Calculations on a Ga atom (bonded to 5 O; 3.53 Å from the defect) at interstitial H (charge +1; as a hydroxyl; nearest metals Zn at 2.5 Å, Zn at 2.5 Å, In at 2.8 Å, Zn at 3.4 Å and In at 3.5 Å) in a-InGaZnO₄ at a low density of 5.53 g/cm³ with DFT (r2SCAN) (remark: such values missed their lab check; a learned potential made the glass) yield a quadrupole coupling C_Q of ⁷¹Ga of -13.6 MHz and a field-gradient asymmetry η of 0.73.